formula	symmetry	case	theory	result
IrNiGeSi	Pmc21	-0.5% uniaxial strain along [010]	DFT-PBEsol	lattice constant a 3.441 Å; lattice constant b 5.885 Å; lattice constant c 5.406 Å; density 10.67 g/cm³; mean distance to the nearest neighbour 2.353 Å; shortest distance from Ge to its first shell of neighbours 2.344 Å
La2YAl3O9	Cmmm, #65	-1.6% isotropic strain within the (001) plane	DFT-PBE	lattice constant a 5.270 Å; lattice constant b 15.79 Å; lattice constant c 3.830 Å; density 6.165 g/cm³; mean distance to the nearest neighbour 2.017 Å; shortest distance from Al to its first shell of neighbours 1.854 Å